DFT results

Crystal, Symmetry, Method, Remark, Result
Ag3VSeS3, R3m, r2SCAN+rVV10, -, square root of the per-axis mean-square displacement (MSD) of Ag at 0 K 0.055 angstrom; square root of the per-axis mean-square displacement (MSD) of V at 0 K 0.044 angstrom; square root of the per-axis mean-square displacement (MSD) of Se at 0 K 0.049 angstrom; square root of the per-axis mean-square displacement (MSD) of S at 0 K 0.056 angstrom
Ge3Si13, "P1, triclinic", r2SCAN, signs depend on the cell's orientation, r23 0.00 pm/V; r31 0.00 pm/V; r42 0.00 pm/V; r63 0.00 pm/V; r41 0.00 pm/V; r52 0.00 pm/V
CoRb2O3, "Cmce, orthorhombic", r2SCAN+U and HSE06, -, electronic dielectric constant 3.51; ionic dielectric constant ε_ion 4.45; RI 1.87; birefringence magnitude 0.182; sub-bandgap reflectance 0.092; electronic polarizability volume 12.4 Å³ per formula unit
BiIn2Te, "R-3m, rhombohedral", r2SCAN, -, room-temperature resistivity 24.0 μΩ cm
rock-salt PaAs, -, PBEsol + spin-orbit coupling, -, phonon cutoff energy 27 meV
calcium metatantalate, "C2/m, monoclinic", r2SCAN, -, vibrational Helmholtz free energy at 50 K 69 meV per atom; vibrational Helmholtz free energy at 100 K 67 meV per atom; vibrational Helmholtz free energy at 200 K 57 meV per atom; vibrational Helmholtz free energy at 298 K 40 meV per atom; vibrational Helmholtz free energy at 600 K -48 meV per atom; vibrational Helmholtz free energy at 1000 K -219 meV per atom
InVO4, Cmcm, r2SCAN, -, s11(0 K) 6.65 1/TPa; s22(0 K) 12.5 1/TPa; s33(0 K) 8.50 1/TPa; s12(0 K) -3.39 1/TPa; s13(0 K) -2.47 1/TPa; s23(0 K) -1.72 1/TPa
Zn2CdS3, "Cc, monoclinic", r2SCAN, signs depend on the cell's orientation, piezoelectric modulus e11 -0.17 C m⁻²; piezoelectric modulus e12 0.18 C m⁻²; piezoelectric modulus e13 0.00 C m⁻²; piezoelectric modulus e15 -0.11 C m⁻²; piezoelectric modulus e24 -0.12 C m⁻²; piezoelectric modulus e26 0.18 C m⁻²